Relaxed structures from a DFT study of these cases:
- the reaction Co(CO)* + CO(g) → Co(CO)2* at the added Co atom (originally bonded to 4 Cl) on CoCl2(10-14) with one added CoCl2 unit
- the reaction Co(CO)2* + 2 Cl* → CoCl2(CO)2(g) at the added Co atom (originally bonded to 4 Cl) on CoCl2(10-14) with one added CoCl2 unit
- the reaction Co* + 2 Cl* → CoCl2(g) at the added Co atom (originally bonded to 4 Cl) on CoCl2(10-14) with one added CoCl2 unit
- the reaction Co* + 2 Cl* + 2 CO(g) → CoCl2(CO)2(g) at the added Co atom (originally bonded to 4 Cl) on CoCl2(10-14) with one added CoCl2 unit
- the etch reaction CoCl2(s) + 2 CO(g) → CoCl2(CO)2(g) of bulk CoCl2 (R-3m)
- the added Co atom (originally bonded to 4 Cl) carrying 1 CO on CoCl2(10-14) with one added CoCl2 unit
- the added Co atom (originally bonded to 4 Cl) carrying 2 CO on CoCl2(10-14) with one added CoCl2 unit

They can include metastable forms and reference structures, such as a clean host or a free molecule. Learned potentials proposed many of the starting structures, and made any amorphous part.

A slab (C2Cl50Co25O2, net moment 75 μB), relaxed in r2SCAN+rVV10 with the first 18 atoms held:
79
Lattice="12.6963 0 0 4.9352 11.6979 0 0 0 30" pbc="T T F"
Cl 12.586 0.162 6.004
Cl 2.826 2.115 6
Cl 5.766 4.064 6.002
Cl 8.706 6.013 6.003
Cl 11.646 7.96 6.004
Cl 14.584 9.909 6.005
Cl 7.898 0.851 6.411
Cl 10.836 2.801 6.411
Cl 13.774 4.753 6.413
Cl 4.016 6.702 6.414
Cl 6.955 8.65 6.414
Cl 9.894 10.598 6.411
Co 10.335 0.365 6.519
Co 13.272 2.317 6.518
Co 3.514 4.268 6.518
Co 6.454 6.216 6.52
Co 9.395 8.165 6.52
Co 12.332 10.114 6.519
Co 7.792 1.01 8.819
Co 10.73 2.958 8.82
Co 13.668 4.919 8.826
Co 3.908 6.865 8.839
Co 6.843 8.813 8.827
Co 9.791 10.758 8.819
Cl 10.194 0.574 8.856
Cl 5.409 1.413 8.867
Cl 13.135 2.532 8.853
Cl 8.347 3.362 8.867
Cl 3.373 4.484 8.856
Cl 11.285 5.309 8.871
Cl 6.309 6.431 8.857
Cl 14.229 7.27 8.899
Cl 9.249 8.377 8.854
Cl 4.459 9.211 8.899
Cl 12.196 10.325 8.856
Cl 7.41 11.161 8.871
Cl 0.035 -0.001 11.275
Cl 7.726 1.111 11.26
Co 5.352 1.511 11.311
Cl 2.957 1.95 11.296
Cl 10.66 3.051 11.263
Co 8.279 3.455 11.309
Cl 5.878 3.894 11.29
Cl 13.602 5.001 11.273
Co 11.217 5.392 11.317
Cl 8.806 5.832 11.296
Cl 3.848 6.955 11.299
Cl 11.739 7.765 11.275
Cl 6.792 8.907 11.274
Cl 9.733 10.859 11.263
Co 7.359 11.257 11.317
Co 14.154 7.361 11.352
Co 4.404 9.315 11.352
Cl 14.714 9.714 11.429
Co 12.561 0.213 13.6
Co 2.802 2.15 13.633
Co 5.73 4.117 13.62
Co 8.681 6.05 13.633
Co 11.608 8.004 13.6
Cl 5.257 1.674 13.738
Cl 8.166 3.604 13.736
Cl 11.091 5.543 13.73
Cl 7.269 11.431 13.73
Cl 13.986 7.465 13.773
Cl 4.372 9.51 13.773
Cl 10.286 0.491 13.914
Co 14.607 9.874 13.884
Cl 12.236 10.209 13.912
Cl 13.249 2.347 14.168
Cl 3.487 4.301 14.155
Cl 6.433 6.255 14.155
Cl 9.374 8.199 14.169
Cl 14.695 9.736 16.317
C 9.355 1.505 16.611
O 9.815 2.534 16.6
O 10.515 11.405 16.596
C 11.641 11.435 16.61
Co 13.531 11.472 17.021
Cl 13.498 11.521 19.156

A slab (C2Cl50Co25O2, net moment 75 μB), relaxed in r2SCAN+rVV10 with the first 18 atoms held:
79
Lattice="12.6963 0 0 4.9352 11.6979 0 0 0 30" pbc="T T F"
Cl 12.586 0.162 6.004
Cl 2.826 2.115 6
Cl 5.766 4.064 6.002
Cl 8.706 6.013 6.003
Cl 11.646 7.96 6.004
Cl 14.584 9.909 6.005
Cl 7.898 0.851 6.411
Cl 10.836 2.801 6.411
Cl 13.774 4.753 6.413
Cl 4.016 6.702 6.414
Cl 6.955 8.65 6.414
Cl 9.894 10.598 6.411
Co 10.335 0.365 6.519
Co 13.272 2.317 6.518
Co 3.514 4.268 6.518
Co 6.454 6.216 6.52
Co 9.395 8.165 6.52
Co 12.332 10.114 6.519
Co 7.8 0.998 8.82
Co 10.736 2.95 8.82
Co 13.67 4.918 8.821
Co 3.907 6.874 8.836
Co 6.839 8.819 8.834
Co 9.784 10.756 8.822
Cl 10.204 0.564 8.859
Cl 5.415 1.402 8.858
Cl 13.138 2.525 8.854
Cl 8.353 3.351 8.857
Cl 3.376 4.489 8.853
Cl 11.289 5.306 8.86
Cl 6.307 6.439 8.857
Cl 14.229 7.277 8.896
Cl 9.244 8.379 8.854
Cl 4.457 9.227 8.918
Cl 12.195 10.318 8.856
Cl 7.394 11.161 8.892
Cl 7.735 1.099 11.258
Co 5.363 1.497 11.3
Cl 2.972 1.946 11.252
Cl 10.666 3.049 11.257
Co 8.29 3.445 11.299
Cl 5.891 3.884 11.256
Cl 13.605 5 11.259
Co 11.222 5.391 11.303
Cl 8.816 5.829 11.262
Cl 3.85 6.958 11.291
Co 14.153 7.353 11.348
Cl 11.741 7.769 11.271
Cl 6.791 8.91 11.29
Cl 9.727 10.849 11.265
Co 7.346 11.266 11.344
Co 4.402 9.321 11.366
Cl 4.955 11.677 11.439
Cl 14.71 9.711 11.472
Co 2.794 2.192 13.571
Co 5.743 4.084 13.586
Co 8.673 6.035 13.593
Co 11.586 7.995 13.598
Cl 5.256 1.683 13.712
Cl 8.177 3.611 13.719
Cl 11.086 5.549 13.717
Cl 13.983 7.43 13.758
Cl 4.376 9.417 13.818
Cl 7.316 11.477 13.769
Co 12.608 0.203 13.863
Cl 13.241 2.472 13.931
Co 14.576 9.866 13.905
Cl 10.269 0.426 13.962
Cl 12.237 10.154 14.03
Cl 3.506 4.32 14.138
Cl 6.407 6.251 14.058
Cl 9.334 8.182 14.152
Cl 12.726 0.169 16.301
Cl 14.723 9.573 16.314
O 6.401 7.969 16.727
C 5.497 8.639 16.748
Co 16.8 9.95 16.91
C 16.619 10.152 18.785
O 16.462 10.33 19.889

A slab (C2Cl50Co25O2, net moment 75 μB), relaxed in r2SCAN+rVV10 with the first 18 atoms held:
79
Lattice="12.6963 0 0 4.9352 11.6979 0 0 0 30" pbc="T T F"
Cl 12.586 0.162 6.004
Cl 2.826 2.115 6
Cl 5.766 4.064 6.002
Cl 8.706 6.013 6.003
Cl 11.646 7.96 6.004
Cl 14.584 9.909 6.005
Cl 7.898 0.851 6.411
Cl 10.836 2.801 6.411
Cl 13.774 4.753 6.413
Cl 4.016 6.702 6.414
Cl 6.955 8.65 6.414
Cl 9.894 10.598 6.411
Co 10.335 0.365 6.519
Co 13.272 2.317 6.518
Co 3.514 4.268 6.518
Co 6.454 6.216 6.52
Co 9.395 8.165 6.52
Co 12.332 10.114 6.519
Co 7.796 1.005 8.822
Co 10.734 2.958 8.822
Co 13.67 4.921 8.826
Co 3.906 6.867 8.835
Co 6.84 8.813 8.826
Co 9.789 10.754 8.822
Cl 10.198 0.573 8.857
Cl 5.412 1.406 8.868
Cl 13.137 2.533 8.854
Cl 8.353 3.357 8.869
Cl 3.374 4.485 8.856
Cl 11.289 5.311 8.872
Cl 6.308 6.431 8.857
Cl 14.228 7.274 8.897
Cl 9.247 8.375 8.854
Cl 4.454 9.213 8.897
Cl 12.196 10.322 8.856
Cl 7.406 11.158 8.872
Cl 7.731 1.102 11.264
Co 5.353 1.498 11.311
Cl 2.953 1.941 11.284
Cl 10.672 3.055 11.267
Co 8.292 3.445 11.314
Cl 5.888 3.881 11.274
Cl 13.607 5.009 11.273
Co 11.223 5.402 11.318
Cl 8.815 5.83 11.285
Cl 3.845 6.96 11.296
Co 14.154 7.369 11.348
Cl 11.747 7.777 11.283
Cl 6.783 8.905 11.274
Co 4.395 9.318 11.348
Cl 9.725 10.85 11.266
Co 7.348 11.253 11.319
Cl 4.956 11.695 11.282
Cl 14.707 9.725 11.445
Co 12.543 0.251 13.605
Co 2.809 2.147 13.619
Co 5.758 4.074 13.604
Co 8.68 6.043 13.619
Co 11.579 8.034 13.606
Cl 5.246 1.663 13.73
Cl 8.18 3.61 13.731
Cl 11.097 5.568 13.735
Cl 7.244 11.434 13.734
Cl 13.996 7.468 13.776
Cl 4.366 9.503 13.776
Co 14.575 9.921 13.887
Cl 10.305 0.492 14.011
Cl 12.227 10.189 14.013
Cl 13.268 2.388 14.147
Cl 3.508 4.315 14.109
Cl 6.411 6.241 14.11
Cl 9.328 8.197 14.147
Cl 14.683 9.763 16.368
O 14.37 5.408 16.634
C 5.015 8.174 16.65
O 6.124 8.365 16.632
C 14.976 6.356 16.651
Co 15.829 8.039 17.07
Cl 15.879 7.967 19.203

A slab (C2Cl50Co25O2, net moment 73 μB), relaxed in r2SCAN+rVV10 with the first 18 atoms held:
79
Lattice="12.6963 0 0 4.9352 11.6979 0 0 0 30" pbc="T T F"
Cl 12.586 0.162 6.004
Cl 2.826 2.115 6
Cl 5.766 4.064 6.002
Cl 8.706 6.013 6.003
Cl 11.646 7.96 6.004
Cl 14.584 9.909 6.005
Cl 7.898 0.851 6.411
Cl 10.836 2.801 6.411
Cl 13.774 4.753 6.413
Cl 4.016 6.702 6.414
Cl 6.955 8.65 6.414
Cl 9.894 10.598 6.411
Co 10.335 0.365 6.519
Co 13.272 2.317 6.518
Co 3.514 4.268 6.518
Co 6.454 6.216 6.52
Co 9.395 8.165 6.52
Co 12.332 10.114 6.519
Co 7.795 1.006 8.823
Co 10.729 2.965 8.825
Co 13.663 4.914 8.824
Co 3.909 6.867 8.825
Co 6.847 8.81 8.828
Co 9.792 10.754 8.824
Cl 10.197 0.575 8.856
Cl 5.412 1.407 8.866
Cl 13.132 2.534 8.854
Cl 8.35 3.359 8.869
Cl 3.369 4.488 8.853
Cl 11.288 5.319 8.893
Cl 6.309 6.43 8.855
Cl 14.212 7.28 8.851
Cl 9.256 8.374 8.857
Cl 4.46 9.212 8.894
Cl 12.197 10.318 8.859
Cl 7.408 11.158 8.869
Co 14.13 7.404 11.24
Cl 7.727 1.107 11.263
Co 5.35 1.502 11.312
Cl 2.952 1.952 11.285
Cl 10.666 3.051 11.269
Co 8.281 3.448 11.317
Cl 5.869 3.886 11.286
Cl 13.614 5.026 11.267
Cl 8.806 5.824 11.278
Cl 3.825 6.955 11.268
Cl 6.792 8.904 11.269
Cl 9.725 10.856 11.264
Co 7.351 11.258 11.315
Cl 4.959 11.695 11.277
Co 11.214 5.401 11.351
Cl 11.767 7.761 11.431
Co 4.414 9.311 11.352
Cl 14.72 9.718 11.431
Co 12.557 0.228 13.609
Co 2.808 2.141 13.622
Co 5.746 4.091 13.623
Co 8.654 6.061 13.61
Cl 5.236 1.673 13.73
Cl 8.153 3.608 13.731
Cl 7.255 11.435 13.73
Cl 11.05 5.512 13.761
Cl 14.124 7.411 13.792
Cl 4.374 9.507 13.762
Co 11.594 7.984 13.861
Co 14.578 9.965 13.862
Cl 12.264 10.212 13.899
Cl 10.329 0.499 14.08
Cl 13.26 2.384 14.11
Cl 6.393 6.253 14.108
Cl 9.271 8.219 14.082
Cl 3.489 4.303 14.201
Co 14.156 7.365 16.204
Cl 11.956 7.734 16.304
Cl 14.672 9.536 16.302
C 13.711 5.647 16.411
C 3.215 7.105 16.41
O 13.404 4.574 16.587
O 4.323 6.969 16.588

A slab (C2Cl50Co25O2, net moment 73 μB), relaxed in r2SCAN+rVV10 with the first 18 atoms held:
79
Lattice="12.6963 0 0 4.9352 11.6979 0 0 0 30" pbc="T T F"
Cl 12.586 0.162 6.004
Cl 2.826 2.115 6
Cl 5.766 4.064 6.002
Cl 8.706 6.013 6.003
Cl 11.646 7.96 6.004
Cl 14.584 9.909 6.005
Cl 7.898 0.851 6.411
Cl 10.836 2.801 6.411
Cl 13.774 4.753 6.413
Cl 4.016 6.702 6.414
Cl 6.955 8.65 6.414
Cl 9.894 10.598 6.411
Co 10.335 0.365 6.519
Co 13.272 2.317 6.518
Co 3.514 4.268 6.518
Co 6.454 6.216 6.52
Co 9.395 8.165 6.52
Co 12.332 10.114 6.519
Co 7.794 1.005 8.815
Co 10.732 2.964 8.822
Co 13.664 4.92 8.834
Co 3.904 6.866 8.837
Co 6.846 8.811 8.822
Co 9.795 10.752 8.817
Cl 10.197 0.576 8.855
Cl 5.412 1.408 8.864
Cl 13.134 2.535 8.854
Cl 8.347 3.356 8.866
Cl 3.369 4.486 8.856
Cl 11.288 5.316 8.888
Cl 6.308 6.429 8.856
Cl 14.218 7.273 8.905
Cl 9.255 8.373 8.856
Cl 4.462 9.212 8.889
Cl 12.198 10.317 8.858
Cl 7.413 11.158 8.867
Cl 0.044 0.001 11.266
Cl 7.726 1.1 11.257
Co 5.351 1.501 11.309
Cl 2.962 1.948 11.295
Cl 10.663 3.049 11.266
Co 8.276 3.442 11.31
Cl 5.867 3.877 11.295
Cl 13.599 5.004 11.287
Co 11.211 5.396 11.342
Cl 8.796 5.808 11.267
Cl 3.851 6.961 11.288
Co 14.149 7.373 11.348
Cl 6.794 8.906 11.267
Co 4.418 9.316 11.34
Cl 9.732 10.854 11.257
Co 7.361 11.255 11.311
Cl 11.741 7.752 11.397
Cl 14.737 9.74 11.397
Co 12.552 0.233 13.588
Co 2.798 2.143 13.628
Co 5.749 4.098 13.629
Co 8.651 6.068 13.587
Cl 5.262 1.635 13.748
Cl 8.152 3.599 13.73
Cl 14.064 7.503 13.749
Cl 7.264 11.433 13.73
Cl 11.038 5.504 13.782
Co 11.628 7.877 13.83
Cl 4.385 9.516 13.782
Co 14.664 9.895 13.829
Cl 12.23 10.266 13.799
Cl 10.294 0.498 13.922
Cl 9.288 8.251 13.924
Cl 13.253 2.364 14.154
Cl 3.51 4.273 14.184
Cl 6.416 6.25 14.153
Co 12.242 10.248 16.17
Cl 11.761 8.064 16.276
Cl 14.442 9.844 16.276
C 7.728 0.271 16.355
C 10.493 10.527 16.358
O 7.993 1.362 16.487
O 9.385 10.706 16.49
